Calculated properties

Task: estimate the r2SCAN result for MgCu3 (Pmmn).
Answer: bulk modulus 106 GPa

Q: What does r2SCAN give for the Gd-Os-Ag compound Gd2OsAg (P4/mmm, No. 123)?
A: The bulk modulus is 84 GPa.

Task: estimate the r2SCAN result for ordered Rb0.75Na0.25Pb (Cmcm, No. 63).
Answer: bulk modulus 12 GPa

Task: estimate the r2SCAN result for the V-Cu compound V2Cu (P21/m, No. 11).
Answer: bulk modulus 161 GPa

Q: What does r2SCAN give for the Sc-Pt compound ScPt2 (I41/amd, No. 141)?
A: The bulk modulus is 188 GPa.

Task: estimate the r2SCAN result for the Co-Ru-In compound CoRu6In (P4/mmm, No. 123).
Answer: bulk modulus 242 GPa

Q: What does r2SCAN give for Ga3SiCN3 (P3m1, No. 156)?
A: The bulk modulus is 205 GPa.

Q: What does r2SCAN give for Ti2SnC MAX phase (P63/mmc)?
A: The bulk modulus is 146 GPa.
Measurements on it find a bulk modulus of 152 GPa (MAX phase).

Q: What does r2SCAN give for KClO2 (Cmcm, No. 63)?
A: The bulk modulus is 23 GPa.

Task: estimate the r²SCAN+rVV10 result for SnCdCu2TeS3 (Cm, No. 8).
Answer: bulk modulus 68 GPa

Task: estimate the r2SCAN result for barium indium iridium oxide (Ba5InIr4O18) (P1, No. 1).
Answer: bulk modulus 48 GPa

Task: estimate the r2SCAN result for the Ba-Pd-Zn compound Ba3PdZn2 (C2/m, No. 12).
Answer: bulk modulus 17 GPa

Q: What does r2SCAN give for the Mg-Mn-Ir compound Mg36MnIr17 (P4/mmm, No. 123)?
A: The bulk modulus is 79 GPa.

Task: estimate the r2SCAN result for barium zinc bismuth arsenide (BaZnBiAs) (I4/mmm, No. 139).
Answer: bulk modulus 44 GPa

Q: What does r2SCAN give for the Sr-Mg-Al compound Sr2MgAl3 (Cm, No. 8)?
A: The bulk modulus is 40 GPa.

Q: What does r2SCAN give for MnP-type NiGe?
A: The bulk modulus is 149 GPa.